Compound	Symmetry	Case	Theory	Remark	Result
FrRbK2Br2Cl2	P2/m	-	PET-MAD-S 1.6 (machine-learned potential)	-	atomic volume 38.9 Å³/atom
RhTeCl	-	neutral Cl antisite on the Te site in a sheet, periodic cell with 36 atoms	r2SCAN	-	net spin magnetization integrated over the cell 1 Bohr magnetons; largest local spin magnetic moment μ_spin 0.398 Bohr magnetons
(100) tetragonal RbSrSb surface	P4/nmm	film 8.4 angstroms in thickness	TM	-	E_surf 0.46 J m-2
tetragonal Y2Pd9Te	P4/mmm	Zr atom occupying an Y lattice site, 1 of 4 replaced	PBEsol	-	DOS near EF (about ±0.4 eV) 0.498 states/eV per atom
trigonal Hf3AuCu2Zn3	P31m	neutral Zn vacancy, periodic cell with 27 atoms	PBEsol	-	DOS near EF (about ±0.4 eV) 0.684 states/eV per atom
Ag3CdBi8S15	Cm	far pair	HSE06	-	calculated widest DOS gap near the Fermi level EF 1.345 eV; calculated gap between the highest occupied and lowest unoccupied levels 0.000 eV
MnFe4Ni5	P4/m	(110) surface, 7.8 Å film	MEAM (force field)	-	E_surf 2.21 J m-2
rhombohedral CrMn3Te8	R-3m	two-dimensional structure, number of layers: 2	rVV10	-	net spin moment 0.93 μ_B/atom
CsIO3	Pmn21	(100) surface, 13.1 Å film	HSE06	-	ionization energy 6.85 eV
(100) orthorhombic YNiGe2 surface	Cmcm	film 4.0 angstroms in thickness	HSE06	-	work function Φ 4.04 eV
Zr2ScFe2Cu	I4mm	-	LDA	doubtful: it includes the strain energy of another functional's geometry	ΔH_mix relative to Sc3Fe2Cu (P4/mmm) and Zr3Fe2Cu (P4/mmm) -19.97 meV atom⁻¹
cubic MnCo2Ge	Fm-3m	Be atom occupying a Mn lattice site, 1 of 8 replaced	r2SCAN	-	DOS near EF (about ±0.4 eV) 0.448 states/eV per atom; spin polarization ratio near the Fermi energy 32.73 %; net spin magnetization integrated over the cell 35.69 Bohr magnetons; largest local spin magnetic moment μ_spin 3.230 Bohr magnetons
delafossite AgInO2	R-3m	Cd substituting for In, 1 in 7	AM05	doubtful: it includes the strain energy of another functional's geometry	substitution energy E_sub 2.33 eV
In3AlN4	Pmm2	neutral N vacancy (next to 4 In), 32-atom cell, from the pure elements	WC	doubtful: it includes the strain energy of another functional's geometry	ΔEf 1.75 eV
D019 WIr3	P6_3/mmc	-	HSE06	-	DOS near EF (about ±0.4 eV) 0.451 states/eV per atom
orthorhombic YCu4Ga	Cmmm	neutral Y vacancy, 36 atoms per supercell, pure elements as reference	HSE06	doubtful: it includes the strain energy of another functional's geometry	ΔEf 3.39 eV